Simulation summary

1. Lu-Ta co-doped m-HfO$_{2}$ (P21/c), 12.5 cat% Lu and 12.5 cat% Ta, fully relaxed Hf$_{24}$Lu$_{4}$Ta$_{4}$O$_{64}$ supercell, one special quasi-random structure: r²SCAN+rVV10 mean Born effective charge of Lu 3.84 e, mean Born effective charge of Hf 5.17 e, mean Born effective charge of Ta 6.20 e, mean Born effective charge of O -2.57 e